Within PBEsol+U, the (010) surface of FeBi2SnO6 (P21/c) (6.0 Å film) (remark: doubtful: it includes the strain energy of another functional's geometry) is found to have a surface energy of 0.90 J/m². Ti2Ta(10-11) surface (P6/mmm, hexagonal) (film 9.1 angstroms in thickness) was studied in PBEsol (remark: doubtful: the cells may differ in a second way, such as a distortion that only some of them made, so their differences needn't come from the stated change), where its surface energy equals 2.16 J/m². Within r2SCAN, Ta4Ru5Zn(110) surface (P4/mmm, tetragonal) (film 8.9 angstroms in thickness) is found to have a surface energy of 2.22 J/m². Within PBEsol, ZrAg4(110) surface (I4/m, tetragonal) (film 4.6 angstroms in thickness) is found to have a surface energy of 1.37 J/m². Within PBEsol, CoNi3Al3(110) surface (Imm2, orthorhombic) (film 10.5 angstroms in thickness) is found to have a surface energy of 1.49 J/m². Within r2SCAN, Sc2PtPdGa4(010) surface (Amm2, orthorhombic) (film 6.3 angstroms in thickness) is found to have a surface energy of 1.62 J/m². Within SevenNet-0 (machine-learned potential), the (10-10) surface of TiRh3 (P63/mmc) (9.4 Å film) is found to have a surface energy of 1.93 J/m². Within WC, antifluorite potassium polonide(111) surface (film 14.3 angstroms in thickness) (remark: doubtful: it includes the strain energy of another functional's geometry) is found to have a surface energy of 0.13 J/m². Within rev-vdW-DF2, the (11-20) surface of CsRhSe2 (P-3m1) (11.6 Å film) (remark: doubtful: it includes the strain energy of another functional's geometry) is found to have a surface energy of 0.57 J/m². The (010) surface of Co2Ge3 (C2/c) (9.9 Å film) was studied in BEEF-vdW (remark: doubtful: it includes the strain energy of another functional's geometry), where its surface energy equals 1.10 J/m². Within SevenNet-l3i5 (machine-learned potential), a (100) slab of barium zincate (BaZnO2) (Pna21, orthorhombic) (film 15.8 angstroms in thickness) is found to have a surface energy of 0.24 J/m². NbW(010) surface (Cmmm, orthorhombic) (film 4.5 angstroms in thickness) was studied in PBEsol, where its surface energy equals 2.93 J/m². Within MEAM (force field), a (111) slab of iron (Fe) (Fm-3m, cubic) (film 7.9 angstroms in thickness) is found to have a surface energy of 2.09 J/m². Experimentally, Fe (Im-3m) has a mean surface energy of 2.17 J/m². BaAgAlH6(110) surface (F-43m, cubic) (film 10.8 angstroms in thickness) was studied in r2SCAN (remark: doubtful: it includes the strain energy of another functional's geometry), where its surface energy equals 0.30 J/m². ScPdCu(100) surface (Cmcm, orthorhombic) (film 6.4 angstroms in thickness) was studied in r²SCAN+D3(BJ)-ATM, where its surface energy equals 1.74 J/m². Nb7Mn6(10-11) surface (R-3m, rhombohedral) (film 8.4 angstroms in thickness) was studied in PET-OMat-S (machine-learned potential), where its surface energy equals 2.57 J/m². Within LDA, Mg4Rh2Ag3(10-10) surface (P-3m1, trigonal) (film 7.7 angstroms in thickness) (remark: doubtful: it includes the strain energy of another functional's geometry) is found to have a surface energy of 1.77 J/m². SmSeO3Cl(010) surface (Pnma, orthorhombic) (film 7.1 angstroms in thickness) was studied in PBEsol, where its surface energy equals 0.33 J/m². Ag3Cu(100) surface (P4/nmm, tetragonal) (film 7.1 angstroms in thickness) was studied in PBEsol, where its surface energy equals 1.29 J/m². Within r2SCAN, Mg5Rh4Ga2(001) surface (P-1, triclinic) (film 7.5 angstroms in thickness) is found to have a surface energy of 1.67 J/m². Within PET-OMAD-S (machine-learned potential), CaZr4Zn5(110) surface (P4/mmm, tetragonal) (film 4.7 angstroms in thickness) is found to have a surface energy of 1.45 J/m². Within rev-vdW-DF2, Au2Sn3(0001) surface (P63/mmc, hexagonal) (film 13.1 angstroms in thickness) (remark: doubtful: it includes the strain energy of another functional's geometry) is found to have a surface energy of 0.65 J/m². The (001) surface of Ba4ZnO (Cmcm) (10.7 Å film) was studied in vdW-DF2 (remark: doubtful: it includes the strain energy of another functional's geometry), where its surface energy equals 0.52 J/m². Within r2SCAN, CrMnIrSi(110) surface (F-43m, cubic) (film 6.2 angstroms in thickness) (remark: doubtful: it includes the strain energy of another functional's geometry) is found to have a surface energy of 2.36 J/m².